DFT results

| compound | method | remark | result |
|---|---|---|---|
| NaTa0.5Sb0.5O3/LaAl0.5Sc0.5O3 on LaAl0.5Sc0.5O3(001) | a dielectric-dependent hybrid + spin-orbit coupling | - | VBM of NaTa$_{0.5}$Sb$_{0.5}$O$_3$ relative to LaAl$_{0.5}$Sc$_{0.5}$O$_3$ -0.481 eV; computed energy gap of NaTa$_{0.5}$Sb$_{0.5}$O$_3$ 5.165 eV; computed energy gap of LaAl$_{0.5}$Sc$_{0.5}$O$_3$ 6.399 eV |
| interface between a-Al$_{0.8}$Zr$_{0.2}$O$_{1.37}$N$_{0.15}$ and GaN | r2SCAN with hybrid band edges | a learned potential made the glass | valence band offset (hole barrier) 0.868 eV |
| TiZn$_2$/α-Ga$_2$O$_3$ (0001) contact | r2SCAN | - | interface energy -4.04 J m⁻² |
| In0.75Ga0.25As/InP on InP(001) | HSE06 + spin-orbit coupling | - | CBM of InP relative to In$_{0.75}$Ga$_{0.25}$As 0.428 eV; VBM of In$_{0.75}$Ga$_{0.25}$As relative to InP 0.508 eV; computed energy gap of In$_{0.75}$Ga$_{0.25}$As 0.448 eV; computed energy gap of InP 1.384 eV |
| HfN/3C-SiC (110) contact | r2SCAN with HSE06 band edges | this method failed its lab check | n-type barrier height 0.93 eV; p-type barrier height 1.29 eV |
| film of crystalline WZrN$_2$ on a-HfO$_2$, interfacial oxygen 2 nm⁻² | r2SCAN | a learned potential made the glass; this method failed its lab check | Φ$_m$,eff 4.546 eV |
| film of tetragonal Ba$_2$SnO$_4$ (001) on cubic PbS (100) | r2SCAN+rVV10 with HSE06 band edges | - | VBM of Ba$_2$SnO$_4$ relative to PbS -2.57 eV |
| cubic KZnF$_3$ (110) with a β-PbF$_2$ (110) overlayer | r2SCAN+rVV10 | - | work per unit area to separate the interface into two free surfaces 0.77 J m⁻²; closest atomic contact across the interface 2.03 Å; interfacial dipole -1.52 eV |
| phosphorene with a monoclinic Y$_2$SiO$_5$ (20$\bar{1}$) overlayer, which rearranged | r2SCAN+rVV10 | an idealized interface; this method failed its lab check | inverse interface capacitance with both electronic and lattice screening 1.3 m²/F; added EOT (electronic + ionic response) 0.5 Å |
| ScB12 on c-BN(001) | r2SCAN | - | interface energy 2.43 J m⁻² |
| tetragonal InGaP$_2$ (100) [zincblende (110)] with a tetragonal CuGaSe$_2$ (110) overlayer | r2SCAN+rVV10 | - | reversible work per unit area to separate the interface into two free surfaces 1.46 J m⁻²; minimum atom–atom separation across the interface 2.22 Å; interfacial dipole -0.05 eV |
| film of largely disordered SrTi on a-ZrO$_2$ | r2SCAN with HSE06 band edges | a learned potential made the glass; doubtful | p-type barrier height 4.383 eV |
| R-3m BaSiF6(11-20) on P-6m2 InSe(0001) | r2SCAN+rVV10 | - | work per unit area to separate the interface into two free surfaces 0.20 J m⁻²; closest atomic contact across the interface 2.97 Å; interfacial dipole 0.09 eV |
| film of crystalline CdW on a-ZrO$_2$, interfacial oxygen 7 nm⁻² | r2SCAN with HSE06 band edges | a learned potential made the glass; doubtful | p-type barrier height 3.285 eV |
| Nb on GaP(001) | r2SCAN | - | interface energy -0.56 J m⁻² |
| cubic CaSe (100) with a cubic ScPd$_3$ (100) overlayer | r2SCAN+rVV10 | - | closest atomic contact across the interface 2.55 Å; interfacial dipole 1.51 eV |
| InAlAs (62.5% In)/GaSb interface, pseudomorphic on GaSb(001) | HSE06 + spin-orbit coupling | - | CBM of GaSb relative to In$_{0.625}$Al$_{0.375}$As 0.419 eV; VBM of In$_{0.625}$Al$_{0.375}$As relative to GaSb -0.628 eV; computed energy gap of In$_{0.625}$Al$_{0.375}$As 0.798 eV; computed energy gap of GaSb 0.589 eV |
| interface between Fe (110) and rutile-type ZnF$_2$ (110) | r2SCAN+rVV10 with HSE06 band edges | - | n-type barrier height 1.59 eV |
| trigonal CaMg$_2$N$_2$ (0001) with a TiO$_2$ (100) (P4$_2$/mnm) overlayer | r2SCAN+rVV10 | - | work per unit area to separate the interface into two free surfaces 1.01 J m⁻²; closest atomic contact across the interface 2.02 Å; interfacial dipole 1.71 eV |
| tetragonal Sr$_3$Ti$_2$O$_7$ (001) with a rutile RuO$_2$ (110) overlayer | r2SCAN+rVV10 | this method failed a lab check: work of separation | work per unit area to separate the interface into two free surfaces 1.06 J m⁻² |
| Pd3B on GaN(000-1) | r2SCAN with HSE06 band edges | this method failed its lab check | n-type barrier height 0.68 eV; p-type barrier height 2.47 eV |
| film of MoW on a-HfO$_2$ | r2SCAN | a learned potential made the glass; this method failed a lab check: effective work function on HfO₂ | Φ$_m$,eff 3.895 eV |
| amorphous Be0.8La0.2O0.67N0.29 on 4H-SiC | r2SCAN with hybrid band edges | a learned potential made the glass; this method failed a lab check: barrier for electrons | conduction band offset (Be$_{0.8}$La$_{0.2}$O$_{0.67}$N$_{0.29}$ relative to 4H-SiC) 0.825 eV |
| tetragonal CuGaSe$_2$ (110) with a cubic NbC (100) overlayer | r2SCAN+rVV10 | - | closest atomic contact across the interface 2.03 Å; interfacial dipole -1.28 eV |
| InSe (0001) (P6$_3$/mmc) with a monoclinic V$_2$O$_5$ (001) overlayer | r2SCAN+rVV10 | - | work per unit area to separate the interface into two free surfaces 0.23 J m⁻²; closest atomic contact across the interface 3.02 Å; interfacial dipole 1.62 eV |
| Y$_3$Ge$_5$/CdSe (000$\bar{1}$) contact | r2SCAN | - | interface energy -1.16 J m⁻² |
| trigonal BaZnO$_2$ (0001) with a MAX-phase Ti$_2$AlN (0001) overlayer | r2SCAN+rVV10 | this method failed a lab check: work of separation | work per unit area to separate the interface into two free surfaces 3.38 J m⁻² |
| P63/mmc Zn(0001) on Pnma Sr3GeO(010) | r2SCAN+rVV10 | - | closest atomic contact across the interface 1.98 Å; interfacial dipole 1.70 eV |
| Ca$_5$Si$_3$/Si (001) contact, with interfacial Ga | r2SCAN with HSE06 band edges | this method failed its lab check | n-type barrier height 0.91 eV; p-type barrier height 0.21 eV |
| bilayer with PtSeTe on top of In2Se3-oct | r2SCAN+rVV10 with HSE06 band edges | unreliable, as it has next to no gap; this method failed a lab check: barrier for holes | VBM of In$_2$Se$_3$-oct relative to PtSeTe -1.683 eV |
| crystalline Ni on amorphous Al2O3 with 4.5 O/nm² between them | r2SCAN | a learned potential made the glass | Φ$_m$,vac (separated metal slab) 5.982 eV; unrelaxed work of adhesion 2.126 J m⁻² |
| orthorhombic BaB$_2$Se$_6$ (001) with an orthorhombic Sb$_2$S$_3$ (100) overlayer | r2SCAN+rVV10 | - | work per unit area to separate the interface into two free surfaces 0.22 J m⁻²; closest atomic contact across the interface 3.47 Å; interfacial dipole 0.02 eV |